| formula | case | functional | remark | ¹⁷O quadrupolar coupling constant C_Q [MHz] |
|---|---|---|---|---|
| amorphous ternary oxide containing indium and gallium in a mole ratio of 1 to 2 | O atom (bonded to 3 Ga; 3.78 Å from the defect) at interstitial H (charge -1; as a hydroxyl; nearest metals Ga at 2.4 Å, In at 2.8 Å, Ga at 2.9 Å, Ga at 3.1 Å and Ga at 3.4 Å) | HSE06 on r2SCAN geometries | such values missed their lab check; a learned potential made the glass; metals trap two of the electrons, and in HSE06 such forms are almost never as stable as charge +1 | 5.62 |